Calculated properties

Formula  Symmetry  System  Method  Remark  Result
Ba2Zr3O8  C2/m  -  MACE-MPA-0+D3(BJ) (machine-learned potential)  -  ΔH_f -3.4 eV atom⁻¹
YRuGa  P-6m2  neutral Y vacancy, vs. pure elements, 36 atoms/cell  SevenNet-l3i5 (machine-learned potential)  -  defect formation energy 2.2 eV
Y2RhSi2  -  (100) film, roughly 13 angstroms thick, using the ordered phase's crystallographic axes, outermost yttrium atoms replaced by scandium  GGA-PBEsol  -  work function 3.8 eV
Ba2SrV2O8  R-3m  neutral native O interstitial, supercell size: 26 atoms  r²SCAN0  doubtful  calculated largest energy gap near the Fermi level 3.251 eV